{"formula": "rhombohedral CuFeZn2", "sg": "No. 166", "xc": "DFT (r2SCAN)", "real permittivity ε′ at 633 nm": -9.4, "ε_2 at 633 nm": 16}
{"formula": "orthorhombic BaClCoO2", "sg": "No. 63", "xc": "r2SCAN+U", "formation energy from the elements [eV/atom]": -2.12}